Calculated properties

We ran harmonic transition-state theory on rev-vdW-DF2 on the CH₃NC(CH₃)O* + O* → CH₃C(O)NCH₂* + OH* step on the (111) surface of Rh (remark: this method missed its lab check on barriers) and found that its log10 of the site-normalized forward rate constant in s⁻¹ at unit coverages, 200 °C is -0.6, its log10 of the site-normalized forward rate constant in s⁻¹ at unit coverages, 300 °C is 1.6, its log10 of the site-normalized forward rate constant in s⁻¹ at unit coverages, 400 °C is 3.2 and its log10 of the reverse reaction rate per site in s⁻¹ at unit coverages and 300 °C is 2.7.
We ran harmonic transition-state theory on r2SCAN+rVV10//rev-vdW-DF2 on HCOOH* → COOH* + H* on Ir(111) already carrying 11.6 × 10¹⁴ F adatoms/cm² (surface cell area 1.03 nm²) (remark: the same calculation in rev-vdW-DF2 missed its lab check on clean surfaces' barriers) and found that its log10 of the forward rate constant in s⁻¹ at 200 °C is 4.3, its log10 of the forward rate constant in s⁻¹ at 300 °C is 5.7, its log10 of the forward rate constant in s⁻¹ at 400 °C is 6.7 and its log10 of the reverse reaction rate per site in s⁻¹ at unit coverages and 300 °C is 2.6.
When the reaction Rh(Cp)* + H* → Rh* + CpH* on Al/Rh-terminated RhAl(110) is calculated with harmonic transition-state theory on optB88-vdW//rev-vdW-DF2 (remark: the same calculation in rev-vdW-DF2 missed its lab check on barriers; the saddle has no imaginary mode on a rigid slab; the saddle is only one stage's, and another may be higher; DFT didn't follow the whole path), the log10 of the site-normalized forward rate constant in s⁻¹ at unit coverages, 200 °C is -6.1, the log10 of the site-normalized forward rate constant in s⁻¹ at unit coverages, 300 °C is -2.8, the log10 of the site-normalized forward rate constant in s⁻¹ at unit coverages, 400 °C is -0.4 and the log10 of the reverse reaction rate per site in s⁻¹ at unit coverages and 300 °C is 6.7.
When the reaction CHCH2CHC* → CCH2CHC* + H* on Ru(0001) is calculated with harmonic transition-state theory on r2SCAN+rVV10//rev-vdW-DF2 (remark: the same calculation in rev-vdW-DF2 missed its lab check on barriers), the log10 of the forward rate constant in s⁻¹ at 200 °C is 11.7, the log10 of the forward rate constant in s⁻¹ at 300 °C is 12.0, the log10 of the forward rate constant in s⁻¹ at 400 °C is 12.2 and the log10 of the reverse reaction rate per site in s⁻¹ at unit coverages and 300 °C is 6.9.
We ran harmonic transition-state theory on optB88-vdW//rev-vdW-DF2 on the reaction cyclo[CH2CHCHCHCHCH]* → C6H6* + H* on Si-terminated hexagonal MoSi2(10-11) (remark: the same calculation in rev-vdW-DF2 missed its lab check on barriers) and found that its log10 of the forward rate constant in s⁻¹ at 200 °C is 6.6, its log10 of the forward rate constant in s⁻¹ at 300 °C is 8.1, its log10 of the forward rate constant in s⁻¹ at 400 °C is 9.1 and its log10 of the reverse reaction rate per site in s⁻¹ at unit coverages and 300 °C is -0.1.
We ran harmonic transition-state theory on optB88-vdW//rev-vdW-DF2 on the reaction MoCp2Cl* → MoCpCl* + (Cp)* on Mo(110) (remark: the same calculation in rev-vdW-DF2 missed its lab check on barriers; further bonds break past the saddle) and found that its log10 of the forward rate constant in s⁻¹ at 200 °C is 8.8, its log10 of the forward rate constant in s⁻¹ at 300 °C is 9.6, its log10 of the forward rate constant in s⁻¹ at 400 °C is 10.2 and its log10 of the reverse reaction rate per site in s⁻¹ at unit coverages and 300 °C is 5.1.
When Ta(NH₃)I₂* → Ta(NH₃)I* + I* on the N-terminated ε-TaN(10-11) surface is calculated with harmonic transition-state theory on rev-vdW-DF2 (remark: this method missed its lab check on barriers), the log10 of the forward rate constant in s⁻¹ at 200 °C is 12.3, the log10 of the forward rate constant in s⁻¹ at 300 °C is 12.3, the log10 of the forward rate constant in s⁻¹ at 400 °C is 12.4 and the log10 of the reverse reaction rate per site in s⁻¹ at unit coverages and 300 °C is 11.0.
When the reaction Ti(NH3)F* → Ti(NH2)F* + H* on N/Ti-terminated TiN(100) is calculated with harmonic transition-state theory on rev-vdW-DF2 (remark: this method missed its lab check on barriers), the log10 of the forward rate constant in s⁻¹ at 200 °C is 8.8, the log10 of the forward rate constant in s⁻¹ at 300 °C is 9.4, the log10 of the forward rate constant in s⁻¹ at 400 °C is 9.8 and the log10 of the reverse reaction rate per site in s⁻¹ at unit coverages and 300 °C is 1.9.
We ran harmonic transition-state theory on RPBE//rev-vdW-DF2 on the reaction Si(CH3)2(OH)* → Si(CH3)2* + OH* on W(110) and found that its log10 of the forward rate constant in s⁻¹ at 200 °C is 6.9, its log10 of the forward rate constant in s⁻¹ at 300 °C is 8.0, its log10 of the forward rate constant in s⁻¹ at 400 °C is 8.8 and its log10 of the reverse reaction rate per site in s⁻¹ at unit coverages and 300 °C is 7.4.
We ran harmonic transition-state theory on optB88-vdW//rev-vdW-DF2 on CH₂CH* → C₂H₂* + H* on the Si-terminated Mo₃Si(110) surface (remark: the same calculation in rev-vdW-DF2 missed its lab check on barriers) and found that its log10 of the forward rate constant in s⁻¹ at 200 °C is 6.0, its log10 of the forward rate constant in s⁻¹ at 300 °C is 7.2, its log10 of the forward rate constant in s⁻¹ at 400 °C is 8.1 and its log10 of the reverse reaction rate per site in s⁻¹ at unit coverages and 300 °C is 10.2.
When the elementary step H₂* + Br* → HBr* + H* on TaSi₂(10-12) with Si termination is calculated with harmonic transition-state theory on RPBE//rev-vdW-DF2 (remark: a lower path, on which other bonds change too, may exist), the log10 of the site-normalized forward rate constant in s⁻¹ at unit coverages, 200 °C is -4.6, the log10 of the site-normalized forward rate constant in s⁻¹ at unit coverages, 300 °C is -2.1, the log10 of the site-normalized forward rate constant in s⁻¹ at unit coverages, 400 °C is -0.4 and the log10 of the reverse reaction rate per site in s⁻¹ at unit coverages and 300 °C is 7.5.
When the conversion of cyclo[CH₂CH₂CH₂CH₂CH]* to cyclo[CH₂CH₂CH₂CHCH]* + H* over PtSi(011) (Si-terminated, axes chosen so that b < a < c) is calculated with harmonic transition-state theory on r2SCAN+rVV10//rev-vdW-DF2 (remark: the same calculation in rev-vdW-DF2 missed its lab check on barriers), the log10 of the forward rate constant in s⁻¹ at 200 °C is 1.2, the log10 of the forward rate constant in s⁻¹ at 300 °C is 3.3, the log10 of the forward rate constant in s⁻¹ at 400 °C is 4.7 and the log10 of the reverse reaction rate per site in s⁻¹ at unit coverages and 300 °C is -0.5.
We ran harmonic transition-state theory on rev-vdW-DF2 on CuI* + H* → Cu* + HI* on Cu(111) (remark: this method missed its lab check on barriers; probably too high; no saddle, and the path may rise further) and found that its log10 of the site-normalized forward rate constant in s⁻¹ at unit coverages, 200 °C is -2.9, its log10 of the site-normalized forward rate constant in s⁻¹ at unit coverages, 300 °C is 0.3 and its log10 of the site-normalized forward rate constant in s⁻¹ at unit coverages, 400 °C is 2.5.
We ran harmonic transition-state theory on rev-vdW-DF2 on the reaction Al(CH3)(Cp)* → Al(CH3)* + (Cp)* on Al-terminated Al3Ta(110) (remark: this method missed its lab check on barriers; the saddle has no imaginary mode on a rigid slab) and found that its log10 of the forward rate constant in s⁻¹ at 200 °C is 9.4, its log10 of the forward rate constant in s⁻¹ at 300 °C is 10.0, its log10 of the forward rate constant in s⁻¹ at 400 °C is 10.4 and its log10 of the reverse reaction rate per site in s⁻¹ at unit coverages and 300 °C is 9.7.
When the conversion of adsorbed AlH₃Cl and adsorbed NiCl into adsorbed AlH₂Cl and adsorbed NiHCl on Al/Ni-terminated NiAl(110) is calculated with harmonic transition-state theory on rev-vdW-DF2 (remark: this method missed its lab check on barriers), the log10 of the site-normalized forward rate constant in s⁻¹ at unit coverages, 200 °C is 9.8, the log10 of the site-normalized forward rate constant in s⁻¹ at unit coverages, 300 °C is 10.4, the log10 of the site-normalized forward rate constant in s⁻¹ at unit coverages, 400 °C is 10.8 and the log10 of the reverse reaction rate per site in s⁻¹ at unit coverages and 300 °C is 8.7.
When the IrCl(CO)₃* + H* → Ir(CO)₃* + HCl* step on the (110) surface of IrAl with mixed Al/Ir termination is calculated with harmonic transition-state theory on r2SCAN+rVV10//rev-vdW-DF2 (remark: the same calculation in rev-vdW-DF2 missed its lab check on barriers; an earlier saddle may be higher), the log10 of the site-normalized forward rate constant in s⁻¹ at unit coverages, 200 °C is 1.7, the log10 of the site-normalized forward rate constant in s⁻¹ at unit coverages, 300 °C is 3.9, the log10 of the site-normalized forward rate constant in s⁻¹ at unit coverages, 400 °C is 5.4 and the log10 of the reverse reaction rate per site in s⁻¹ at unit coverages and 300 °C is 11.1.
We ran harmonic transition-state theory on r2SCAN+rVV10//rev-vdW-DF2 on conversion of the ring species cyclo[C(CHCH₂)CHCHCHCH]* to cyclo[C(CHCH)CHCHCHCH]* with release of H* onto Al/Co-terminated CoAl(110) (remark: the same calculation in rev-vdW-DF2 missed its lab check on barriers; the slab's lower magnetic state isn't used) and found that its log10 of the forward rate constant in s⁻¹ at 200 °C is 11.0, its log10 of the forward rate constant in s⁻¹ at 300 °C is 11.4, its log10 of the forward rate constant in s⁻¹ at 400 °C is 11.7 and its log10 of the reverse reaction rate per site in s⁻¹ at unit coverages and 300 °C is 8.1.
When SiClN(CH₃)₂* → SiN(CH₃)₂* + Cl* on the Si-terminated C54-TiSi₂(111) surface is calculated with harmonic transition-state theory on RPBE//rev-vdW-DF2, the log10 of the forward rate constant in s⁻¹ at 200 °C is 9.4, the log10 of the forward rate constant in s⁻¹ at 300 °C is 10.2, the log10 of the forward rate constant in s⁻¹ at 400 °C is 10.8 and the log10 of the reverse reaction rate per site in s⁻¹ at unit coverages and 300 °C is 11.9.
When TiHBr₃* → TiBr₃* + H* on the Al-terminated Al₃Ti(110) surface is calculated with harmonic transition-state theory on rev-vdW-DF2 (remark: this method missed its lab check on barriers), the log10 of the forward rate constant in s⁻¹ at 200 °C is 6.4, the log10 of the forward rate constant in s⁻¹ at 300 °C is 7.7 and the log10 of the forward rate constant in s⁻¹ at 400 °C is 8.6.
When the reaction Ru(tmm)(CO)* → Ru(CO)* + tmm* on Ru/Si-terminated CsCl-type RuSi(110) (tmm: trimethylenemethane) is calculated with harmonic transition-state theory on optB88-vdW//rev-vdW-DF2 (remark: the same calculation in rev-vdW-DF2 missed its lab check on barriers; the barrier may be too low, as DFT didn't follow the whole path; DFT didn't follow the whole path), the log10 of the forward rate constant in s⁻¹ at 200 °C is -5.7, the log10 of the forward rate constant in s⁻¹ at 300 °C is -2.4, the log10 of the forward rate constant in s⁻¹ at 400 °C is -0.1 and the log10 of the reverse reaction rate per site in s⁻¹ at unit coverages and 300 °C is 4.1.
We ran harmonic transition-state theory on r2SCAN+rVV10//rev-vdW-DF2 on the reaction Mo(NH)(CO)* → Mo(CO)* + NH* on Mo/N-terminated β-Mo2N(001) (remark: the same calculation in rev-vdW-DF2 missed its lab check on barriers) and found that its log10 of the forward rate constant in s⁻¹ at 200 °C is 2.7, its log10 of the forward rate constant in s⁻¹ at 300 °C is 4.7, its log10 of the forward rate constant in s⁻¹ at 400 °C is 6.0 and its log10 of the reverse reaction rate per site in s⁻¹ at unit coverages and 300 °C is 9.7.
We ran harmonic transition-state theory on rev-vdW-DF2 on the elementary reaction SiF* → F* + Si* on the Si-terminated (011) surface of IrSi in the b < a < c axis setting (remark: this method missed its lab check on barriers) and found that its log10 of the forward rate constant in s⁻¹ at 200 °C is 6.4, its log10 of the forward rate constant in s⁻¹ at 300 °C is 7.5, its log10 of the forward rate constant in s⁻¹ at 400 °C is 8.3 and its log10 of the reverse reaction rate per site in s⁻¹ at unit coverages and 300 °C is 5.7.